At the HSE06 level, VO(AsO4) (space group C2) shows a calculated band gap of 3.65 eV.

According to HSE06, calcium tungstate (space group No. 88) has a calculated band gap of 5.69 eV.

At the r2SCAN level, LaGaO3 (space group Imma) shows a calculated band gap of 4.19 eV. Measurements on LaGaO3 (orthorhombic perovskite, Pnma) find a band gap of 4.4 eV.

According to evGW0, Sr2(PO4)I (space group No. 14) has a calculated band gap of 7.07 eV.